According to PBE+U, tetragonal CsMn$_4$O$_5$F (#115) has a maximum local spin moment of 4.300 μB.

At the GLLB-SC level, TaNbI6Br2 (C2) (-1.5% uniaxial strain along [010]) shows a calculated minimum direct energy gap of 0.471 eV.

At the LDA level, C7H4BrNO (P21) (at 4 GPa) shows a calculated minimum direct energy gap of 2.493 eV.

At the optB86b-vdW level, rhombohedral CoMn$_2$VO$_6$ (#146) (remark: doubtful) shows a magnetic moment of 0.00 Bohr magnetons per atom.

At the PBEsol level, orthorhombic Co$_2$PtPd (#47) shows an electronic density of states near the Fermi level (within about 0.2 eV) of 1.164 states/eV per atom, an avg. Fermi velocity v$_F$ of 3.102 10⁵ m/s, an electron spin polarization in an energy window around E$_F$ of -68.90 %, a maximum local spin moment of 1.841 μB, a magnetocrystalline anisotropy energy (positive for an easy axis) of 0.428 meV atom⁻¹ and a volumetric magnetocrystalline anisotropy K$_{mc}$ (positive for easy axis, negative for easy plane) of 5.362 MJ/m³.

According to SevenNet-0 (machine-learned potential), monoclinic MoPdTe$_4$ (#14) has a formation energy of -0.20 eV per atom.

At the rev-vdW-DF2 level, TiMoS2Te2 (P-6m2) shows an a of 3.435 angstrom, a unit cell dimension c of 12.70 angstrom, a crystallographic density D$_x$ of 5.923 g/cc, a mean distance to the closest neighbouring atom of 2.594 angstrom, a shortest bond length from Ti to its first coordination sphere of 2.471 angstrom and a first-shell Ti bond distance (max.) of 2.471 angstrom.

At the HSE12 level, tetragonal TaCuGa$_2$ (#123) shows a V/N of 14.6 Å3/atom.